TASK gives SrB2PtO6 (R-3) (-3.6% biaxial strain in the (0001) plane, other dimensions held) an electron effective mass of 2.14 mₑ.
DFT (r2SCAN) gives SrLuCuS2Se (Cmcm, orthorhombic) an electron effective mass of 0.63 mₑ.
DFT (PBEsol) gives β-cristobalite SiO2 (I-42d, tetragonal) ((100)-plane biaxial strain: -1.2%) an electron effective mass of 0.53 mₑ. Experiment gives SiO2 (amorphous) an electron mass of 0.5 m_e (film, tunnelling effective mass, thermally grown thin oxide, Fowler-Nordheim tunnelling).
DFT (PBEsol) gives Eu2CN2Cl2 (C2/m, monoclinic) (remark: doubtful) an electron effective mass of 1.12 mₑ.
SOGGA gives Ga2Se2Te (I41md, tetragonal) ((001)-plane biaxial strain: +1.5%) an electron effective mass of 0.35 mₑ.
DFT (r2SCAN) predicts that ScInAl2O6 (P-3m1) has an electron effective mass of 0.46 mₑ.
DFT (PBEsol) predicts that Rb2I3BrF2 (Amm2, orthorhombic) (Amm2 atomic arrangement with 0% mixed pairs) has an electron effective mass of 0.34 mₑ.
DFT (r2SCAN) predicts that In2AlPAs2 (Pm, monoclinic) has an electron effective mass of 0.07 mₑ.
SCAN+rVV10 predicts that C34H16 (P21/c, monoclinic) ((001)-plane biaxial strain: -2.25%) has an electron effective mass of 1.24 mₑ.
DFT (LDA) predicts that magnesium cadmium fluoride (MgCd2F6) (P-31m, trigonal) (remark: doubtful: it relaxed to a cell whose proportions differ from the given one's by over 8%) has an electron effective mass of 0.43 mₑ.
DFT (PBEsol) gives SnGe5SeTe5 (Cm, monoclinic) (remark: doubtful) an electron effective mass of 0.18 mₑ.
TASK predicts that S (Cmcm, orthorhombic) has an electron effective mass of 0.49 mₑ.